1. W3Ta8Mo [Immm], at 8 GPa: r2SCAN lowest zone-center optical phonon frequency (negative if imaginary) 106.8 cm-1
2. NH4At [Imm2], +2% biaxial strain in the (001) plane: PBEsol0 calculated min. direct gap 4.370 eV
3. LaMn2AlGaC [P4mm, No. 99]: SevenNet-0 (machine-learned potential) bulk modulus 125 GPa
4. KRb3Ge2As4 [Cm, No. 8]: HSE06 heat of formation -0.46 eV atom⁻¹